First-principles data

At the PBE0-D3(BJ) level, gaseous Fe(CO)4(PH3) shows a Fe-C internuclear separation (center-ligand) of 1.775 Å, a Fe-P internuclear separation (center-ligand) of 2.198 Å, a q_IAO of the central Fe of 0.44 e and a q(Fe) of the central atom from Bader analysis of 0.61 e.
According to ωB97X-D3(BJ), gaseous FeMe2 (name: dimethyliron) has a Fe–C interatomic distance (central atom to ligand) of 2.035 Å and a θ(C–Fe–C) of 173 degrees.
According to ωB97X-D3(BJ), gaseous Fe(CO)2⁺ (quartet, cation of: dicarbonyliron) has a Fe–C interatomic distance (central atom to ligand) of 1.970 Å and a θ(C–Fe–C) of 180 degrees.
At the ωB97X-D3(BJ) level, gaseous Fe(CO)⁻ (quartet, anion of: carbonyliron) shows a distance between Fe and C of 1.778 Å.
According to ωB97X-D3(BJ), gaseous Fe(CO)(NO)⁻ (singlet, anion of: carbonyl(nitrosyl)iron) has a distance between Fe and C of 1.741 Å, a distance between Fe and N of 1.811 Å and a ∠C–Fe–N of 180 degrees.
According to ωB97X-D3(BJ), gaseous Fe(CO)(NO)⁺ (triplet, cation of: carbonyl(nitrosyl)iron) (remark: a ground state's spin is unsure) has a distance between Fe and C of 2.072 Å, a distance between Fe and N of 1.754 Å and a ∠C–Fe–N of 157 degrees.